1. (100) orthorhombic TiPtSi2 surface [Pmn21], 6.0 Å film: PBEsol work function 4.62 eV
2. L12 PtAu3 [Pm-3m], (111) surface, 9.3 Å film: r2SCAN work function 5.39 eV